DFT results

Compound	Case	Method	Remark	Nuclear quadrupole coupling constant C_Q of ⁶⁷Zn [MHz]
amorphous InGaZnO4	Zn atom (bonded to 4 O and 1 H; to 4 O without the defect; 1.90 Å from the defect) at an O vacancy holding one H (charge -1; as H on metal; the missing O was bonded to 1 In and 3 Zn; nearest metals In at 1.4 Å, Zn at 2.2 Å, Zn at 2.4 Å, Zn at 3.0 Å and In at 3.2 Å)	LAK on r2SCAN geometries	such values missed their lab check; a learned potential made the glass; metals trap two of the electrons, and in HSE06 such forms are almost never as stable as charge +1; includes a lasting rearrangement of the glass	-12.1